First-principles data

tetragonal CdSn3O4 (space group #99), in the MgSn3O4 lattice by N12 → density of states within about 0.4 eV of the Fermi level 0.145 states/eV per atom
trigonal Hf9Ta2NbO3 (space group #164), uniaxial strain ∥ [0001]: -2.25% by r2SCAN → density of states within about 0.4 eV of the Fermi level 0.549 states/eV per atom, energy relative to the unstrained cell 8.255 meV/atom, uniaxial stress, positive in tension -6.671 GPa
monoclinic Ta5S8 (space group #12), under biaxial strain of +2.4% in the (100) plane by r2SCAN+D3(BJ) → density of states within about 0.4 eV of the Fermi level 0.361 states/eV per atom, energy relative to the unstrained cell 16.29 meV/atom, mean in-plane stress, positive in tension 5.950 GPa
La4CuO7 (space group C2/m), +0.8% uniaxial strain along [100] by PBEsol → density of states within about 0.4 eV of the Fermi level 0.064 states/eV per atom, energy relative to the unstrained cell 0.376 meV/atom, uniaxial stress, positive in tension 1.074 GPa
rhombohedral Zr3TaV8 (space group #160) by PBEsol → density of states within about 0.4 eV of the Fermi level 1.614 states/eV per atom
tetragonal Nb4Mn2Ir4NiPtAl4 (space group #121) by MN15-L → density of states within about 0.4 eV of the Fermi level 0.544 states/eV per atom
trigonal NbMoSe4 (space group #164), uniaxial strain ∥ [11-20]: -1% by rev-vdW-DF2 → density of states within about 0.4 eV of the Fermi level 0.414 states/eV per atom, energy relative to the unstrained cell 1.032 meV/atom, uniaxial stress, positive in tension -1.463 GPa
tetragonal Ta2Co9Ni (space group #123) by LDA → density of states within about 0.4 eV of the Fermi level 1.245 states/eV per atom, spin polarisation near the Fermi level -28.26 %, largest spin moment on one atom 1.501 μB
rhombohedral Ti3GaVSe8 (space group #160) by rMS-RPBEl → density of states within about 0.4 eV of the Fermi level 0.269 states/eV per atom, spin polarisation near the Fermi level -38.65 %, largest spin moment on one atom 1.925 μB
cubic Y4Ir7Pb6 (space group #229) by LDA → density of states within about 0.4 eV of the Fermi level 0.421 states/eV per atom
tetragonal CoOF (space group #92), ↑↑↓↓ spin order by PBEsol → density of states within about 0.4 eV of the Fermi level 0.714 states/eV per atom, largest spin moment on one atom 1.677 μB, energy relative to the parallel start -34.20 meV per Co atom
orthorhombic Sn3Hf3C4Ge2 (space group #25) by PBEsol → density of states within about 0.4 eV of the Fermi level 0.288 states/eV per atom